HSE06 predicts that LuAgS2 in #109 (remark: doubtful: it includes the strain energy of another functional's geometry) has a heat of formation of -1.46 eV per atom.
SCAN+rVV10 predicts that BaAgBiTe3 in P21/m (remark: doubtful: it includes the strain energy of another functional's geometry) has a heat of formation of -0.75 eV per atom.